First-principles data

At the DFT-HSE06 level, YAu2Sn in I4/mmm shows a theoretical VBM–CBM gap of 0.00 eV.

At the vdW-DF-cx level, Mn2ZnGaGe2 in Cmcm shows a net spin moment of 0.66 μB per atom.